[RPBE] a single Cu adatom on Co(0001) with Ag in a quarter of its top layer (remark: the added element's arrangement is assumed): shortest interatomic distance to Co at the equilibrium adsorption site (lowest in energy) = 2.46 Å, vertical distance above the outermost atom of the clean surface, at the minimum-energy site = 1.16 Å, Bader charge in the most favourable adsorption site = -0.02 e, adatom spin moment magnitude (Hirshfeld) at the preferred adsorption site = 0.06 μ_B